| compound | system | functional | remark | ¹⁷O quadrupolar coupling constant C_Q [MHz] |
|---|---|---|---|---|
| a-InGaZnO<sub>4</sub> model prepared by cooling at 270 K/ps | O atom (bonded to 3 In and 1 Zn at 2.05 to 2.45 Å), quenched structure 6, no defects | HSE06 on r2SCAN geometries | such values missed their lab check; a learned potential made the glass | 2.50 |